DFT results

| Crystal | Space group | Functional | DOS within ~0.4 eV of EF [states/eV per atom] | Spin polarization P close to the Fermi level [%] | Maximum local spin moment [Bohr magnetons] |
|---|---|---|---|---|---|
| Fe6SiC2F6 | #162 | rev-vdW-DF2 | 0.729 | -78.95 | 2.012 |